| formula | symmetry | system | method | largest shift of a host atom [Å] |
|---|---|---|---|---|
| VTi3C3 | Cmcm | Ti_i^{0}, calculated in a cell of 28 atoms | DFT (r2SCAN) | 0.628 |
| ZnSrB2O5 | C2 | B_i^{0}, calculated in a cell of 27 atoms | DFT (r2SCAN) | 0.659 |
| CaRuPb2O6 | P21/c | neutral O vacancy (site 1 of 3), 40-atom cell | DFT (PBEsol) | 0.413 |
| Au2Pt | I4/mmm | Au_i^{0}, calculated in a cell of 27 atoms | DFT (r2SCAN) | 3.427 |
| AlCuNiPt | Pmmm | H_i^{0}, calculated in a cell of 32 atoms | DFT (r2SCAN) | 0.060 |
| Zn4Au3Ba2Ge | P-4m2 | Au_i^{0}, calculated in a cell of 30 atoms | DFT (r2SCAN) | 0.562 |
| Ti2HfN4 | Cmcm | He_i^{0}, calculated in a cell of 42 atoms | DFT (r2SCAN) | 0.117 |
| Sn3Sb4 | P-43m | neutral Sn interstitial, 28-atom cell | DFT (r2SCAN) | 0.164 |
| ordered WVS2.5Te1.5 | P3m1 | Cu_i^{0}, calculated in a cell of 36 atoms | rVV10 | 0.240 |
| TlGeVCl6 | P312 | H_i^{0}, calculated in a cell of 27 atoms | DFT (r2SCAN) | 0.827 |
| ordered In0.75Ga0.125Al0.125N | P3m1 | He_i^{0}, calculated in a cell of 32 atoms | DFT (r2SCAN) | 0.035 |
| SnTl2HgI4 | C2/m | I_i^{0}, calculated in a cell of 24 atoms | DFT (r2SCAN) | 3.655 |
| LaZr8 | I4/mmm | neutral He interstitial, 27-atom cell | DFT (r2SCAN) | 0.256 |
| ordered Zr0.5Ti1.5CSe | P3m1 | Se_i^{0}, calculated in a cell of 32 atoms | DFT (r2SCAN) | 1.279 |
| ordered Sn0.125Ge0.875 | C2/m | Ge_i^{0}, calculated in a cell of 32 atoms | DFT (r2SCAN) | 1.456 |
| Al4In2N3P3 | P3m1 | V_N^{0} (site 2 of 3), calculated in a cell of 48 atoms | DFT (r2SCAN) | 0.047 |